DFT results

crystal & space group & functional & cadmium electric field gradient (V$_{zz}$) [×10²¹ V/m²] & EFG asymmetry parameter η at the Cd site \\
\hline
C$_{28}$H$_{24}$Cd$_2$N$_6$O$_{12}$ & P$\bar{1}$ & r2SCAN+rVV10 & -6.30 & 0.34 \\